Simulation summary

crystal, functional, remark, electronic dielectric constant, static dielectric constant
(Al2O3)0.55(MgO)0.45 glass, r²SCAN+rVV10, a learned potential made the glass, 2.81, 9.19
Si0.81Mg0.19O0.42N0.93 glass, r²SCAN+rVV10, a learned potential made the glass, 3.58, 8.55